Calculated properties

In at the Σ19 (116) symmetric tilt grain boundary about [1-10] in bcc Mo (most stable site, solute coverage of 1 atom per 0.61 nm²) was studied in r2SCAN, where its closest In-Mo separation at the solute atom equals 2.76 Å, its Bader charge of solute In equals 0.09 e and its V_Voronoi of the In solute equals 20.8 Å^3.